DFT results

[scalar-relativistic ωB97M-V] an isolated pair of neutral Mg and Ca atoms, lowest electronic state found, relative to the separate atoms (remark: not checked against measurements): interatomic potential at 2.6 Å = 1.389 eV, interatomic potential at 2.8 Å = 0.813 eV, interatomic potential at 3 Å = 0.450 eV, interatomic potential at 3.25 Å = 0.185 eV, interatomic potential at 3.5 Å = 0.045 eV
[r2SCAN + T-matrix and Boltzmann transport] cubic diindium trioxide, arsenic interstitial, charge state +3, free-carrier scattering neglected (remark: this method missed its lab check on dopants that give free carriers; the defect's scattering is probably a little low; rough, as it's largely extrapolated to long waves; rough, as an atom is too loosely held to be harmonic): phononic thermal conductivity at room temperature with 1 × 10²¹ defects per cubic centimetre = 1.90 W/mK